According to BEEF-vdW, the Heusler NbCo2Ga(110) surface (6.2 Å slab) has an E_vac − E_F of 4.56 eV.
According to DFT-PBEsol, the Zr3PtCu2Al3(10-10) surface [P-62m] (22.7 Å slab) has an E_vac − E_F of 3.41 eV.
According to hybrid DFT (HSE06), the HfNb6Mo2(100) surface [C2/m] (9.8 Å slab) has an E_vac − E_F of 3.82 eV.
According to r2SCAN+SOC, the Ba3Zn4Ge2(010) surface [C2/m] (4.4 Å slab) has an E_vac − E_F of 2.62 eV.